SnSb3Te6, sheet / DFT (PBEsol) / WF 4.80 eV
CaAu10Ag2 in P-1, neutral Au-on-Ag antisite, 26-atom cell / r2SCAN meta-GGA / average outward relaxation of the first-neighbor shell around the defect 0.012 Å / largest displacement magnitude among host-lattice atoms 0.029 Å
Ta8HfVB12 in C2/m / SevenNet-0 (machine-learned potential) / atomic volume 10.8 Å^3/atom
ordered ZnS0.4Se0.2Te0.4 in I-4m2 / MACE-MPA-0 (machine-learned potential) / elastic constant C44 30.61 GPa / νH 0.313 / isotropic aggregate VP 4.063 km s⁻¹ / transverse elastic wave velocity in the polycrystal 2.122 km s⁻¹ / Debye temperature ΘD from the average sound velocity 243.0 K
alpha-SnS in Pnma, Ir substituting for Sn, 1 in 16 / DFT-LDA (remark: doubtful: it includes the strain energy of another functional's geometry) / ΔE_sub 2.45 eV
michenerite (PdBiTe), (001) surface, 13.3 Å slab / optB88-vdW (remark: doubtful: it includes the strain energy of another functional's geometry) / surface energy γ 0.58 J/m^2
Sc5Ga2Te in Fmmm, Zn substituting for Ga, 1 in 8 / DFT (PBEsol) / cell length a 10.50 Å / length of lattice vector b 10.34 Å / cell parameter along the c axis 12.19 Å / average bond length at the dopant site (9 nearest neighbors) 2.802 Å / relative variation of the volume per atom -0.204 %
LaN2 in Fm-3m / DFT (PBEsol) / calculated electronic band gap 0.00 eV